PBEsol run on Y3LaN4 (Cmmm, No. 65), +1% biaxial strain in the (001) plane finished: length of lattice vector a = 7.098 Å, b lattice parameter = 10.02 Å, c = 3.482 Å, calculated density = 6.191 g/cm3, ⟨dNN⟩ = 2.466 Å, shortest bond length from N to its first coordination sphere = 2.431 Å
PBEsol run on Sr2GeMnO6 (P-3m1, No. 164), at 4.5 GPa (remark: not the ground state) finished: net spin moment = 0.30 Bohr magnetons per atom
LDA run on AgTi2 (I4/mmm, No. 139), +1.5% uniaxial strain along [110] finished: DOS within ~0.2 eV of EF = 0.703 states/eV per atom, avg. Fermi velocity vF = 3.396 10⁵ m/s, total energy per atom referenced to zero strain = 0.736 meV atom⁻¹, longitudinal stress in uniaxial tension (+) or compression (−) = 1.075 GPa
LDA+U run on Bi2FeAlO6 (R-3), -1% biaxial strain in the (0001) plane finished: calculated energy band gap = 1.61 eV
HSE06@PBE run on SnGeSiN4 (Pm, No. 6) finished: calculated minimum direct band gap = 2.885 eV
PET-OMAD-S (machine-learned potential) run on TaHfCN (P3m1, No. 156), P3m1 order with 62% unlike pairs finished: mean atomic volume = 11.6 Å3/atom
RPBE run on HfZr2GeO8 (P2/m) (remark: doubtful) finished: hole effective mass (harmonic mean over directions) = 0.923 m₀
GFN1-xTB (tight binding) run on TaMo3S4Se4 (P3m1) (remark: doubtful: it relaxed to a cell whose proportions differ from the given one's by over 8%) finished: DOS within ~0.4 eV of EF = 0.270 states/eV per atom